Crystal & Space group & System & Theory & Remark & Result \\
\hline
MoWSi4 & P4/nmm & +1% biaxial strain in the (001) plane & PBEsol & - & DOS within ~0.4 eV of E_F 0.114 states/eV per atom; E(ε) − E(0) 4.096 meV per atom; average of the two in-plane principal stresses (tension taken as positive) 5.006 GPa \\
cubic calcium cobalt oxide CaCo7O12 & #204 & - & PET-OMat-S (machine-learned potential) & not the ground state & average volume per atom 9.2 Å³/atom \\